Computed values

[r2SCAN+rVV10] cubic NiTe3O8 (110) (Ia-3, #206), no spin (remark: may be polar): surface energy σ = 0.98 J/m^2
[DFT-r2SCAN] NiTi3N4 (P21/m), (001) surface: surface energy σ = 1.16 J/m^2
[DFT-r2SCAN] cubic Cs2Mg2Be3F12 (100) (P213, #198), another cut: surface energy σ = 0.66 J/m^2
[DFT-r2SCAN] rhombohedral Sr2NiPd3 (10-11) (R-3m, #166), no spin: surface energy σ = 0.97 J/m^2
[DFT-r2SCAN] monoclinic Fe3TcO8 (111) (C2, #5) (remark: may be polar): surface energy σ = 0.51 J/m^2
[DFT-r2SCAN] cubic TaRu3 (221) (Pm-3m, #221): surface energy σ = 2.78 J/m^2
[r2SCAN+rVV10] PbS2 (P-3m1), (10-10) surface: surface energy σ = 0.25 J/m^2
[r2SCAN+rVV10] monoclinic AsSeS (20-1) (C2/m, #12) (remark: perhaps lowered by a distortion): surface energy σ = 0.23 J/m^2
[DFT-r2SCAN] triclinic K3NaAg4(NO3)4F4 (301) (P1, #1): surface energy σ = 0.26 J/m^2
[DFT-r2SCAN] monoclinic MgB12H9 (100) (C2/m, #12): surface energy σ = 0.50 J/m^2
[DFT-r2SCAN] WCoB (Pnma), (210) surface, no spin: surface energy σ = 3.41 J/m^2
[DFT-r2SCAN] ZrMnPd6 (P4/mmm), (113) surface: surface energy σ = 1.76 J/m^2
[DFT-r2SCAN] orthorhombic Cs2NiAs2 (011) (Pmma, #51), no spin: surface energy σ = 0.16 J/m^2
[DFT-r2SCAN] orthorhombic Ru2WReO8 (100) (Pnn2, #34): surface energy σ = 1.81 J/m^2
[DFT-r2SCAN] tetragonal WPt3 (001) (I4/mmm, #139): surface energy σ = 2.15 J/m^2
[DFT-r2SCAN] V2Mn3Ga (P-3m1), (10-12) surface: surface energy σ = 2.02 J/m^2
[r2SCAN+rVV10] PbSn3Te4 (Pm-3m), (100) surface: surface energy σ = 0.34 J/m^2
[DFT-r2SCAN] tetragonal Tl2BaGeTe4 (110) (P-421c, #114) (remark: may be polar): surface energy σ = 0.32 J/m^2
[DFT-r2SCAN] eta-Nb3Cr3C (311), no spin: surface energy σ = 3.21 J/m^2
[r2SCAN+rVV10] orthorhombic Tl4In2TeSe4 (001) (Cmc21, #36) (remark: may be polar): surface energy σ = 0.43 J/m^2
[DFT-r2SCAN] orthorhombic Ti13Ga3B20 (010) (Pmmm, #47): surface energy σ = 1.67 J/m^2
[r2SCAN+rVV10] orthorhombic SbAsS3 (001) (Pnma, #62): surface energy σ = 0.19 J/m^2
[DFT-r2SCAN] FePd6Au (Fm-3m), (100) surface: surface energy σ = 1.62 J/m^2
[r2SCAN+U] rhombohedral CuRu3O12 (11-23) (R3c, #161) (remark: perhaps lowered by a distortion): surface energy σ = 0.10 J/m^2
[r2SCAN+rVV10] orthorhombic magnesium tetraborate (101) (Iba2, #45) (remark: perhaps lowered by a distortion): surface energy σ = 1.05 J/m^2
[DFT-r2SCAN] ZnHf2O5 (Cc), (11-1) surface: surface energy σ = 1.19 J/m^2
[DFT-r2SCAN] hexagonal strontium carbonate (11-22) (P63/mmc, #194): surface energy σ = 0.25 J/m^2
[DFT-r2SCAN] ZrNiAsH (P-6m2), (11-22) surface, no spin: surface energy σ = 1.02 J/m^2
[r2SCAN+rVV10] C12H8N4S2 (P21/c), (201) surface: surface energy σ = 0.13 J/m^2
[DFT-r2SCAN] Zn2BeWN4 (I-4), (110) surface: surface energy σ = 1.82 J/m^2
[DFT-PBEsol] hexagonal Sr3NiPd8 (10-10) (P-6m2, #187): surface energy σ = 1.24 J/m^2
[DFT-r2SCAN] Na2MgPb (Cmcm), (110) surface: surface energy σ = 0.35 J/m^2